r2SCAN+SOC gives 1T-TiS2 [P-3m1] a split-off energy Δso of 0.11 eV, a VB spin splitting of 0.00 meV, a spin-splitting coefficient αVB of 0.00 eV Å, a conduction-electron spin splitting of 0.00 meV and a k-linear conduction-band spin-splitting coefficient of 0.00 eV Å. r2SCAN gives AcCrPuO₆ [#163] a Cr atomic magnetic moment μ(Cr) of 2.21 μB, a Pu atomic magnetic moment μ(Pu) of 2.35 μB and an O atomic magnetic moment μ(O) of -0.07 μB.